With r2SCAN+rVV10, we obtain for AlMe2Cl adsorbed on hydroxylated monoclinic ZrO2(-111), with 2.3 terminal OH, 2.3 bridging OH and 2.3 H2O per nm² (intact molecule, surface coverage 0.75 nm^-2) (remark: a bond of the surface opens) a Q_Bader(adsorbate), net of 0.06 e and an adsorption-induced vacuum level shift of 0.17 eV. With DFT-HSE06, we obtain for a regular Si-O bond near the interface of HfO2/SiO2 on Si0.75Ge0.25(001) strained to Si (0.5 Å into the amorphous SiO2 from interface 1, the upper (001) face of Si0.75Ge0.25 against SiO2, total charge 0, reaction: Si-O + H2O → Si-OH + H-O) (remark: one path at one site in one model; may include a change elsewhere in the stack; not checked against measurements) a forward activation energy of 2.71 eV. With DFT-r2SCAN, we obtain for tetragonal WSi2(110)/TiN(111) CSL heterointerface (N-terminated TiN) with interstitial F (area per solute 0.71 nm², supercell with 4:9 surface cells, rotation angle 0.2°, in-plane strains in TiN of 1.2% and 0.4%) (remark: not checked against measurements; an idealized interface, with no sites tried inside the TiN) a ground-state-site segregation energy from an interstitial site in bulk WSi2 (negative if energetically favourable) of -6.01 eV. Calculations on an O atom (neighbours Zn at 1.88 Å (which has 4 O), Zn at 1.99 Å (4 O), Zn at 2.03 Å (4 O), Zn at 2.09 Å (4 O); 3.8 Å from the defect) at an O vacancy (charge 0; the missing O was bonded to 2 Ga and 2 Zn; nearest metals Ga at 1.4 Å, Ga at 1.6 Å, Zn at 2.1 Å, Zn at 2.5 Å and Zn at 3.3 Å) in non-crystalline In–Ga–Zn oxide with [In]:[Ga]:[Zn] = 1:3:6 (1 eV line broadening, absolute energy scale set by the measured peak of ZnO) with LAK with a full core hole on r2SCAN geometries (remark: such values missed their lab check; a learned potential made the glass) yield an O K-edge XANES onset energy at σ = 0.25 Mb of 531.89 eV, a spectral centroid Ec of the oxygen K-edge absorption in the range 528 to 548 eV of 538.49 eV, a location of the 1st of 2 maxima in the O K-edge absorption cross-section of 534.6 eV and an energy of the 2nd of 2 peaks in the O K-edge XANES of 542.3 eV. With r2SCAN with HSE06 band edges, we obtain for an interstitial As atom in ordered Hf0.5Zr0.5O2 (space group P-1) (alloy with ordered site occupancies) (remark: a lower state may be missing; such peaks were too low in GaN) a free-to-bound emission peak (radiative hole capture, initial q = -3) of 3.03 eV. With rev-vdW-DF2//r2SCAN+rVV10, we obtain for the reaction N-H* + TiCl4 → N-TiCl3* + HCl at a full inhibitor layer of acetic acid (bound by AcOH + NH2* → C2H3O2* + NH3; 4.3 per nm²), less one molecule per cell, on amorphous Si3N4 surface with 4.3 NH2 nm⁻² and 4.3 NH nm⁻² (1.16 nm² supercell) (remark: not checked against measurements; its edge-sharing tetrahedra may be unusually reactive; one patch of a glass that a learned potential made; the slab has a lower form) a transition-state energy relative to the separated reactants of 0.10 eV, a barrier height measured from the adsorbed state of 1.24 eV, an E(adsorbed products) − E(separated reactants) of -0.14 eV and an energy of the separated products relative to the separated reactants of -0.17 eV. With DFT-r2SCAN, we obtain for a Ga atom (bonded to 4 O; 3.59 Å from the defect) at interstitial H (charge -1; as a hydroxyl; nearest metals Zn at 2.5 Å, In at 2.8 Å, Ga at 2.9 Å, In at 2.9 Å and Ga at 3.5 Å) in a-InGaZnO4 at a low density of 4.75 g/cm³ (remark: such values missed their lab check; a learned potential made the glass; it may ionize in a larger cell; metals trap two of the electrons, and in HSE06 such forms are almost never as stable as charge +1; includes a lasting rearrangement of the glass) a gallium-71 quadrupolar coupling C_Q of 12.7 MHz and an EFG tensor asymmetry of 0.80. Calculations on gaseous MoOClI (name: chloroiodooxomolybdenum) with ωB97M-V//ωB97X-D3(BJ) yield a spin multiplicity of the ground state of 3.